Experimentally, unstrained Li2O (Fm-3m) has a band gap of 8.0 eV (single crystal). With PBEsol+D3(BJ), we obtain for antifluorite dilithium oxide (+4.5% uniaxial strain along [001], other dimensions held) a calculated energy gap of 4.80 eV.

Calculations on HfZrInAl (P4mm) (on the lattice of HfTiInAl) with HSEsol yield a calculated energy gap of 0.00 eV.